Calculated properties

a mean-field microkinetic model on optB88-vdW//rev-vdW-DF2 (worse than guessing on published processes) run on thermal ALD of W on W(110) from W(CH3)6, then (CH3)2NNH2, doses: 10 Pa for 2 s then 100 Pa for 10 s, with 5 s purges (remark: this model missed its lab check; the model has no sink for the precursor's carbon, so any that stays limits growth; saturation is unsure, as dense layers rebuild the surface; no growth of W, with solid C favoured; that may be false, as this functional puts deposition too far uphill) finished: net W GPC at 100 °C = 0.00 atoms/nm², net W GPC at 200 °C = 0.00 atoms/nm², net W GPC at 300 °C = 0.00 atoms/nm², net W GPC at 400 °C = 0.00 atoms/nm²